compound  system  method  remark  +1/-1 trap level above the Si₀.₅Ge₀.₅ valence band edge [eV]  thermodynamic transition level (+1/-1), energy below the conduction band edge of Si₀.₅Ge₀.₅ [eV]  energy of the +1/-1 charge transition level above the valence-band maximum of silicon [eV]  distance of the (+1/-1) trap level below EC of Si [eV]
interstitial H near the strained-Si₀.₅Ge₀.₅/Si(001) interface (pseudomorphic)  1.4 Å into the Si from interface 1, bonded to 2 Si at charge +1, bonded to 1 Si at charge -1  HSE06 hybrid DFT  one site in one model; this method missed its lab check  0.21  0.53  0.72  0.41